{"formula": "NaBaNpBr6", "sg": "P-31c, trigonal", "xc": "r2SCAN+rVV10", "calculated E_g [eV]": 1.91}
{"formula": "Ni2SbAs", "sg": "Pbcm, orthorhombic", "xc": "r2SCAN meta-GGA", "Ni 3d partial density of states at the Fermi level per eV per Ni atom": 0.48, "Sb 5s partial density of states at the Fermi level per eV per Sb atom": 0.075, "Sb 5p partial density of states at the Fermi level per eV per Sb atom": 0.30, "As 4s partial density of states at the Fermi level per eV per As atom": 0.075, "As 4p partial density of states at the Fermi level per eV per As atom": 0.36}
{"formula": "Ta6CrFe5", "sg": "Cmmm, orthorhombic", "xc": "r2SCAN meta-GGA", "Ta 5d orbital occupancy per atom": 4.0, "Ta 5d-band center vs. E_F (occupied states) [eV]": -2.75, "Cr 3d orbital occupancy per atom": 5.3, "Cr 3d-band center vs. E_F (occupied states) [eV]": -1.62, "Fe 3d orbital occupancy per atom": 6.9, "Fe 3d-band center vs. E_F (occupied states) [eV]": -2.14}
{"formula": "BaYAg2", "sg": "P4/mmm, tetragonal", "xc": "r2SCAN meta-GGA", "elastic modulus c11 [GPa]": 60.4, "elastic modulus c12 [GPa]": 34.0, "elastic modulus c13 [GPa]": 28.7, "elastic modulus c33 [GPa]": 71.8, "elastic modulus c44 [GPa]": 14.5, "elastic modulus c66 [GPa]": 25.2}
{"formula": "Mn3RhTe8", "sg": "R-3m", "xc": "r2SCAN+rVV10", "D(E_F) [per eV per atom]": 0.38}
{"formula": "C26H20CoN10S2", "sg": "C2/m, monoclinic", "xc": "r2SCAN+rVV10", "n-type DOS effective mass [m₀]": 8.3, "conduction band effective density of states N_c at 300 K [per cm³]": 6e+20, "separation between the lowest conduction band and the next one of the same spin [eV]": 0.64, "hole density-of-states effective mass [m₀]": 16, "300 K effective density of valence-band states N_V [per cm³]": 1.6e+21, "separation of the two highest valence bands in the VBM spin channel [eV]": 0.00}
{"formula": "La6CoAg2", "sg": "P21/c", "xc": "r2SCAN meta-GGA", "D(E_F) [per eV per atom]": 0.94}
{"formula": "Ca2Pt2In", "sg": "C2/c, monoclinic", "xc": "r2SCAN meta-GGA", "elastic modulus c46 [GPa]": 1.2}